| Compound | Symmetry | Theory | Mixing energy relative to In<sub>3</sub>GaSe<sub>4</sub> and In<sub>3</sub>GaTe<sub>4</sub> in the R3m structure [meV/atom] |
|---|---|---|---|
| In<sub>3</sub>GaTeSe<sub>3</sub> | Pm, No. 6 | HSE06+D3 | 18.67 |